Calculated properties

the reactant complex of the gas-phase abstraction Cu(Me-amd) + O → Cu(CH3NC(CH2)NCH3) + OH, triplet; Me-amd: N,N'-dimethylacetamidinate by ωB97X-D3(BJ) => C–H distance (bond broken in the reaction) 1.10 Å, C-H MBO (bond broken on reaction) 0.94, distance between the O and H atoms that become bonded in the reaction 6.11 Å, Mayer bond order of the O–H bond formed in the reaction 0.00
nickel disilicide (Fm-3m), bound H–vacancy pair, with the vacancy on the Si site,, H coordinated by 1 Ni and 1 Si by DFT-r2SCAN => Bader charge on H -0.38 e, volume of the H atom's Bader basin 5.4 Å3
Ir(111) slab with a p(2×2) array of O adatoms in threefold fcc positions (¼ monolayer), Cl atom (bonded to Mo, and to Ir of the surface; Cl-Mo 2.64 Å, Cl-surface Ir 2.43 Å) of intact adsorbed MoOCl4, areal coverage of 0.98 per square nanometer by PBEsol ΔSCF on r2SCAN+rVV10 geometries (remark: its lab check passed, but had no case like this; at best metastable, as a reacted form is lower) => Cl 2p3/2 binding energy (referenced to the Fermi level, calibrated to one measured line) 197.97 eV
the aqueous cleavage of the Hf-N bond of Hf(OH)3-NHHf(OH)3 (a cluster model of the oxidised surface of a nitride of Hf) by HF2⁻, 3 further explicit waters, etchant at 1 mol/L, a path on which the metal first binds the new group by LC-ωPBE-D3(BJ)/SMD//B3LYP-D4 (remark: this method missed its lab check; includes the metal's uptake of water; the metal may hold too few waters; forms with a further bridge, which can be much lower, were left out) => ΔG(INT1) at 25 °C relative to separated reactants (scissile bond intact, incoming non-water ligand coordinated to the metal) -203.6 kJ mol⁻¹, ΔG(separated reactants → transition state 2) for forming the Hf–F bond at 25 °C -172.9 kJ mol⁻¹, ΔG(separated reactants → Int2) at 25 °C, with the bond still intact and a new ligand other than water on the metal -247.2 kJ mol⁻¹, relative Gibbs energy of the post-reaction complex (25 °C, separated reactants as zero) -300.4 kJ mol⁻¹
TiSi2 (Cmcm), free-standing 0.45 nm diameter [001] nanowire, 4 atoms per repeat, as TiSi3 by RPBE on rescaled r2SCAN geometries (remark: not checked against measurements; partly reconstructed from the ideal cut) => per-atom excess energy E_exc vs. bulk (0 K, extra atoms vs. diamond Si) 1.517 eV atom⁻¹, excess energy per unit nominal surface area at 0 K with diamond-structure silicon as the reference for surplus atoms 1.89 J m-2
C_O accompanied by added H near the interface of an a-SiO₂ layer on a-InGaZnO₄ (model #2), d_int = 1.7 Å (in a-SiO₂, from interface #1) by HISS (remark: one site in one model; includes a wider rearrangement of the stack; an unsure charge correction; the passivant doesn't stay bonded at the defect; a nearby site is lower; a lower state of another sort isn't counted; not checked against measurements) => energy of reaction for passivation, atoms referenced to H₂ molecules, Fermi energy at midgap of a-InGaZnO₄ (negative = exothermic) -0.78 eV
monoclinic gallia, defect pair of In incorporated on the Ga sublattice and an O-site vacancy, charge +1, spin 1/2, on the Ga site with 4 O at a mean 1.84 Å and the O site with 3 Ga at a mean 1.91 Å, about Cs symmetry, nucleus: In with 3 O at 2.05 to 2.07 Å, part of the defect and with the most spin by DFT-HSE06 (remark: this charge is never the stable one; the isotropic part lacks core polarization) => A_iso(¹¹⁵In) 4599 MHz, axial hyperfine parameter b for indium-115 (with A∥ = a + 2b) 120 MHz
zinc monoxide, Mo incorporated on the Zn sublattice, charge +3, spin 1/2, about Cs symmetry, nucleus: O with 1 Mo at 1.96 Å and 3 Zn at 2.09 to 2.13 Å, 1.96 Å from the atom with the most spin by DFT-HSE06 => isotropic ¹⁷O hyperfine constant A_iso -2.11 MHz, anisotropic ¹⁷O hyperfine coupling constant b (A∥ = a + 2b) -10.2 MHz, ¹⁷O quadrupolar coupling constant CQ 1.63 MHz, asymmetry parameter of the electric-field-gradient (EFG) tensor 0.39, Voronoi spin population of the atom 0.059 electrons, l = 1 component of the spin population in the atom's PAW sphere 0.032 electrons
amorphous ternary oxide containing indium and gallium in a mole ratio of 2 to 1, Ga atom (bonded to 5 O; 3.60 Å from the defect) at an O vacancy (charge 0; the missing O was bonded to 2 In and 2 Ga; nearest metals Ga at 1.6 Å, Ga at 1.7 Å, In at 2.6 Å, In at 2.8 Å and Ga at 3.4 Å) by DFT-r2SCAN (remark: such values missed their lab check; a learned potential made the glass; includes a lasting rearrangement of the glass) => ⁷¹Ga quadrupole coupling constant (C_Q) 14.7 MHz, EFG tensor asymmetry 0.69
(110) CuCl surface, reaction Cu(NMe3)* + NMe3(g) → Cu(NMe3)2* at a top Cu atom (originally bonded to 3 Cl), periodic surface cell, 1.60 nm² in area by ωB97M-V//r2SCAN+rVV10 (remark: not checked against measurements; the whole slab distorted, so it may not be the real surface) => reaction energy of ligand uptake -0.82 eV
molybdenite (molybdenum(IV) sulfide) (P6₃/mmc), defect pair of C incorporated on the S sublattice and Re incorporated on the Mo sublattice, 2H polytype, at the measured lattice, charge -1, Cs symmetry, local vibrational mode: the 2nd highest of 3 by DFT-r2SCAN => harmonic vibrational frequency 600 1/cm, harmonic vibrational wavenumber after ¹²C → ¹³C isotopic substitution of the defect's C 578 1/cm
TiN(111) with a full monolayer of NH in the next-layer N positions, reaction N-TiBr3* + NH3 → N-TiBr2(NH2)* + HBr (co-reactant's ligand exchange; following N-H* + TiBr4 → N-TiBr3* + HBr; the grafted Ti is bonded to one N and two NH of the surface), slab model with a 0.93 nm² lateral cell by r2SCAN+rVV10 => ZPE shift of the forward reaction barrier, from the adsorbed state -0.16 eV, zero-point correction to ETS, with the separated reactants as the zero of energy -0.08 eV, ZPE shift of the initial-state adsorption energy (before reaction) 0.08 eV, zero-point vibrational energy (ZPVE) correction to the reaction energy between separated reactants and separated products -0.08 eV
gaseous W(CO)5(NMe3), name: pentacarbonyl(trimethylamine)tungsten by G0W0@ωB97X-D3(BJ)//ωB97X-D3(BJ) (remark: not checked against measurements) => electron binding energy of occupied level 7, numbered downward from the highest with degenerate levels taken together 14.0 eV, electron binding energy of occupied level 8, numbered downward from the highest with degenerate levels taken together 14.1 eV, electron binding energy of occupied level 9, numbered downward from the highest with degenerate levels taken together 14.5 eV, electron binding energy of occupied level 10, numbered downward from the highest with degenerate levels taken together 14.6 eV, electron binding energy of occupied level 11, numbered downward from the highest with degenerate levels taken together 14.9 eV, electron binding energy of occupied level 12, numbered downward from the highest with degenerate levels taken together 15.2 eV
Mg₃CdTe₄ (P-43m), Cl in an interstitial position, alloy with ordered site occupancies by DD-RSH-CAM (remark: a lower state may be missing; a charge may not be stable; a further charge may be stable; the guest may have taken a host atom's site; this method missed its lab check) => max. stable charge state q 2 e
the gas-phase protolysis Zn(C2H5)(OH) + H2O → Zn(OH)2 + C2H6 by CCSD(T)//ωB97X-D3(BJ) (remark: the same calculation in ωB97M-V missed its lab check on activation energies; its basis overbinds saddles with such heavy atoms, so the barrier is probably too low) => Δ‡H at 298 K (singlet PES, referenced to separated reactants) 81.3 kJ mol⁻¹
protonolysis reaction NbCl₃I₂(g) + HI(g) → NbCl₂I₃(g) + HCl(g) by CCSD(T)//ωB97X-D3(BJ) (remark: the same calculation in ωB97M-V missed its lab check on transition metals' reaction enthalpies) => ΔH_rxn at 298 K -2.7 kJ mol⁻¹